Computed values

Ti3TaMn2, (101) film, about 11 Å thick (on the ordered crystal's own axes), with Cu for the outermost Mn / PBEsol / average nearest-neighbor distance 2.508 angstrom / distance between the outermost atomic planes 10.48 angstrom / substituent–host nearest-neighbor distance in the film 2.497 angstrom
AuCsSe2S in No. 15, (001)-oriented surface, 3.5 Å thin film / HSE06 / average nearest-neighbor distance 2.565 angstrom / z_max − z_min of the slab's atomic positions 2.609 angstrom / separation of the closest pair of atoms 2.222 angstrom
AlInCl6 in No. 5, ultrathin sheet, layer number N = 1 / HSE06+D3 / average nearest-neighbor distance 2.356 angstrom / distance between the outermost atomic planes 2.745 angstrom / cell parameter a 6.233 angstrom
La5RuTe4 in I4/m, (001) surface, 12.8 Å film / r2SCAN / average nearest-neighbor distance 2.964 angstrom / z_max − z_min of the slab's atomic positions 9.962 angstrom / separation of the closest pair of atoms 2.393 angstrom
Au3LaSr in No. 63, (001)-oriented surface, 4.6 Å thin film / r2SCAN / average nearest-neighbor distance 2.939 angstrom / z_max − z_min of the slab's atomic positions 2.852 angstrom / separation of the closest pair of atoms 2.824 angstrom
InHg2CsSe4 in No. 23, (100)-oriented surface, 13.7 Å thin film / HSE06 / average nearest-neighbor distance 2.631 angstrom / z_max − z_min of the slab's atomic positions 13.71 angstrom / separation of the closest pair of atoms 2.436 angstrom
PdRhLaP2 in No. 129, (100)-oriented surface, 8.4 Å thin film / r2SCAN / average nearest-neighbor distance 2.501 angstrom / z_max − z_min of the slab's atomic positions 6.771 angstrom / separation of the closest pair of atoms 2.277 angstrom
SrCu in R-3m, (11-20) surface, 8.5 Å film / r2SCAN / average nearest-neighbor distance 2.745 angstrom / z_max − z_min of the slab's atomic positions 6.382 angstrom / separation of the closest pair of atoms 2.389 angstrom
BiMnCuSe3 in No. 11, (010)-oriented surface, 7.8 Å thin film / r2SCAN (remark: not the ground state) / average nearest-neighbor distance 2.505 angstrom / z_max − z_min of the slab's atomic positions 7.334 angstrom / separation of the closest pair of atoms 2.321 angstrom
U2N2Te in No. 139, (101)-oriented surface, 11.0 Å thin film / PBEsol / average nearest-neighbor distance 2.369 angstrom / z_max − z_min of the slab's atomic positions 9.419 angstrom / separation of the closest pair of atoms 2.088 angstrom
AlCoRh2, slab cut parallel to the (11-20) plane, around 8 angstroms thick, outermost aluminum swapped out for platinum / PBEsol / average nearest-neighbor distance 2.432 angstrom / distance between the outermost atomic planes 6.705 angstrom / substituent–host nearest-neighbor distance in the film 2.436 angstrom
Ni3GeSi2 in P21/m, (001) surface, 7.9 Å film / r2SCAN / average nearest-neighbor distance 2.269 angstrom / z_max − z_min of the slab's atomic positions 6.577 angstrom / separation of the closest pair of atoms 2.208 angstrom
SnTi2, slab cut parallel to the (10-10) plane, around 8 angstroms thick, outermost tin swapped out for gallium / PBEsol / average nearest-neighbor distance 2.621 angstrom / distance between the outermost atomic planes 6.629 angstrom / substituent–host nearest-neighbor distance in the film 2.538 angstrom
InZnZr2 in No. 123, (110)-oriented surface, 8.6 Å thin film / r2SCAN / average nearest-neighbor distance 2.914 angstrom / z_max − z_min of the slab's atomic positions 6.804 angstrom / separation of the closest pair of atoms 2.851 angstrom
V3WAl2C2 in P3m1, (11-20) surface, 5.8 Å film / r2SCAN / average nearest-neighbor distance 2.133 angstrom / z_max − z_min of the slab's atomic positions 4.639 angstrom / separation of the closest pair of atoms 1.924 angstrom
TaRuCo2 in I4/mmm, (100) surface, 3.7 Å film / PBEsol / average nearest-neighbor distance 2.389 angstrom / z_max − z_min of the slab's atomic positions 2.042 angstrom / separation of the closest pair of atoms 2.358 angstrom
Sb2S3 (antimony trisulfide) in No. 14, ultrathin sheet, number of layers: 4 / HSE06+D3 / average nearest-neighbor distance 2.444 angstrom / distance between the outermost atomic planes 18.08 angstrom / average layer spacing d_avg 5.087 angstrom
GaNiV in No. 194, (11-20)-oriented surface, 6.2 Å thin film / r2SCAN / average nearest-neighbor distance 2.442 angstrom / z_max − z_min of the slab's atomic positions 4.551 angstrom / separation of the closest pair of atoms 2.333 angstrom
InAg5Sr, slab cut parallel to the (100) plane, around 7 angstroms thick, outermost silver swapped out for gold / PBEsol / average nearest-neighbor distance 2.787 angstrom / distance between the outermost atomic planes 5.896 angstrom / substituent–host nearest-neighbor distance in the film 2.746 angstrom
Sn2Se3 (tin sesquiselenide) in No. 62, (001)-oriented surface, 14.3 Å thin film / r2SCAN / average nearest-neighbor distance 2.705 angstrom / z_max − z_min of the slab's atomic positions 13.77 angstrom / separation of the closest pair of atoms 2.662 angstrom
ScLa4Mg3 in No. 123, (110)-oriented surface, 11.0 Å thin film / r2SCAN / average nearest-neighbor distance 3.312 angstrom / z_max − z_min of the slab's atomic positions 8.726 angstrom / separation of the closest pair of atoms 3.165 angstrom
CaSrNF in No. 160, (11-20)-oriented surface, 5.4 Å thin film / HSE06 / average nearest-neighbor distance 2.329 angstrom / z_max − z_min of the slab's atomic positions 3.744 angstrom / separation of the closest pair of atoms 2.238 angstrom
PdNiIn2Bi in P3m1, (11-20) surface, 6.7 Å film / r2SCAN / average nearest-neighbor distance 2.649 angstrom / z_max − z_min of the slab's atomic positions 5.360 angstrom / separation of the closest pair of atoms 2.519 angstrom
MgCd2Zn2S5 in Imm2, (100) surface, 7.9 Å film / HSE06 / average nearest-neighbor distance 2.376 angstrom / z_max − z_min of the slab's atomic positions 6.617 angstrom / separation of the closest pair of atoms 2.293 angstrom